DFT results

r2SCAN+rVV10 gives LaSb2 [Cmce] a calculated E$_{g}$ of 0.00 eV. Experimentally, it has a band gap of 0 eV (a metal, no gap).

r2SCANh predicts that KNaLaTaO$_{5}$ [P4/nmm] has a magnetic moment per atom of 0.00 μ_B/atom.

DFT (r2SCAN) predicts that Co2ScYGe4 [Amm2] (nonmagnetic calculation) has a density ρ of 6.65 g cm⁻³, a cohesive energy of 4.66 eV atom⁻¹ and a density of states at the Fermi energy of 0.429 per eV per atom.

r2SCAN+U predicts that NiVF$_{6}$ [R$\bar{3}$] has a density ρ of 3.87 g cm⁻³.

DFT-PBE predicts that Na5GaSe4 [P21/m] has a density ρ of 3.17 g cm⁻³, an energy relative to competing phases of -4 meV per atom and a cohesive energy of 2.86 eV atom⁻¹.

DFT-PBE gives KAlTe$_{2}$ [I4/mcm] a calculated E$_{g}$ (direct) of 1.77 eV.

r2SCAN with independent particles and HSE06's gap, at 589 nm gives CaEu$_{4}$Br$_{4}$F$_{6}$ [I4/mmm] (gap: HSE06, wavelength: 589, thickness: 500) a refractive index at 589 nm (for photon energies below the direct gap) of 1.83 and an optical birefringence at λ = 589 nm (provided ħω is below the direct bandgap) of 0.065.

DFT (r2SCAN) gives MgPtSi [P$\bar{6}$2m] a volume of 15.9 A^3/atom.

r2SCAN+rVV10 gives CdSb2 [I4122] a density ρ of 6.27 g cm⁻³, an energy relative to competing phases of 20 meV per atom and a cohesive energy of 2.34 eV atom⁻¹.

DFT (r2SCAN) predicts that pyrite-type titanium dioxide [Pa$\bar{3}$] has a magnetic moment per atom of 0.00 μ_B/atom.

DFT (r2SCAN) gives CoCr4GaSi2 [#140] a density ρ of 6.31 g cm⁻³, an energy relative to competing phases of 92 meV per atom, a cohesive energy of 4.01 eV atom⁻¹ and a density of states at the Fermi energy of 0.54 per eV per atom.

DFT-PBE gives Cr$_{4}$GeS$_{8}$ [F$\bar{4}$3m] a max. atomic moment of 2.31 Bohr magnetons, a magnetisation μ$_{0M}$ of 0.00 T, a modulus of the electron spin polarization P(E$_{F}$) of 0.0 % and an energy gain of the FM state over the most stable alternative spin configuration of -46 meV per magnetic atom.

DFT (r2SCAN) predicts that Cu$_{5}$ScS$_{4}$ [P$\bar{4}$2m] has an E$_{form}$ of -0.61 eV atom⁻¹.

hybrid DFT (HSE06) gives sodium tetrafluoroborate (NaBF$_{4}$) [I$\bar{4}$2m] a calculated E$_{g}$ (direct) of 10.67 eV, a density ρ of 2.50 g cm⁻³ and an energy relative to competing phases of 8 meV per atom. In experiments on NaBF4 (ferruccite, Cmcm), the density is 2.507 g/cm³ (calculated from X-ray cell).

r2SCAN+rVV10 predicts that Ra$_{2}$AgFeS$_{4}$ [P2$_{1}$/m] has a max. atomic moment of 3.52 Bohr magnetons, a magnetisation μ$_{0M}$ of 0.00 T and an energy gain of the FM state over the most stable alternative spin configuration of -64 meV per magnetic atom.

hybrid DFT (HSE06) gives Cs2Bi2MnS5 [Pnma] a calculated E$_{g}$ of 2.37 eV.

G0W0 with the Wannier-Mott model (from r2SCAN) predicts that LiZn2InSe4 [Pc] has an energy of the lowest-lying direct excitonic state at the G₀W₀+BSE level of 2.69 eV.

DFT (r2SCAN) gives cubic double perovskite Ba$_{2}$ZnUO$_{6}$ a density ρ of 7.56 g cm⁻³, an energy relative to competing phases of 5 meV per atom and a cohesive energy of 5.83 eV atom⁻¹.

DFT (r2SCAN) gives chromium(II) fluoride (CrF$_{2}$) [P4$_{2}$/mnm] a density ρ of 3.60 g cm⁻³, an energy relative to competing phases of 104 meV per atom and a cohesive energy of 4.40 eV atom⁻¹. When CrF2 (P21/c) is measured, the cohesive energy is 4.75 eV per atom (heats of formation). When CrF2 (monoclinic, P21/c) is measured, the density is 3.79 g/cm³.

DFT (r2SCAN) gives K$_{2}$CoMnS$_{4}$ [I$\bar{4}$] a magnetic moment per atom of 0.00 μ_B/atom.

r2SCAN+rVV10 predicts that Cs$_{2}$Cd$_{3}$GeAs$_{4}$ [C222] has an incompressibility of 29 GPa.

HSE06 with spin-orbit coupling predicts that RbCdAs [P$\bar{6}$m2] has an E$_{g}$,dir − E$_{g}$ (HSE06+SOC) of 0.12 eV and an E$_{g}$(HSE06) − E$_{g}$(HSE06+SOC) of 0.11 eV.

hybrid DFT (HSE06) gives Rb$_{2}$KAlF$_{6}$ [I$\bar{4}$] a volume of 17.3 A^3/atom.

DFT (r2SCAN) gives NiPdF$_{4}$ [P$\bar{4}$2$_{1}$m] a maximum altermagnetic spin splitting of 0.31 eV, a mean altermagnetic band splitting of 0.044 eV and an altermagnetic (AM) stabilisation energy ΔE = min(E$_{non}$-AM) − min(E$_{AM}$) of 1.7 meV per magnetic atom.